DFT results

| Formula | Symmetry | Case | Method | Volume [Å³/atom] |
|---|---|---|---|---|
| Au4CuMg2 | I4/mmm, #139 | - | r2SCAN+rVV10 | 17 |
| WCr3Sb8 | P422, #89 | -1.2% biaxial strain in the (110) plane | HSE06 | 22 |
| SnSTe | P63mc | -1% uniaxial strain along [1-100] | r2SCAN+D3(BJ) | 27 |
| Co4ZrHf | F-43m, #216 | - | HSE06 | 13 |